Computed values

LAK on r²SCAN geometries run on amorphous 4:2:3 indium-gallium-zinc oxide, nearest metal to an H on metal at interstitial H (charge -1) (remark: such values missed their lab check; a learned potential made the glass; some sites include a lasting rearrangement of the glass; most sites probably have a lower form) finished: absolute ⁶⁷Zn C_Q (mean of 8 sites where that metal is Zn) = 20.9 MHz, smallest absolute ⁶⁷Zn NQCC (C_Q) of 8 sites with Zn in that position = 9.5 MHz, maximum magnitude of the ⁶⁷Zn quadrupolar coupling constant C_Q over 8 sites where that atom is Zn = 34.0 MHz, 1σ dispersion in the magnitude of C_Q (e²qQ/h) for ⁶⁷Zn over 8 zinc sites = 7.2 MHz, ⁶⁷Zn NQCC magnitude abs(C_Q), averaged over the 5 sites where it is bonded to 3 O and 1 H = 23.3 MHz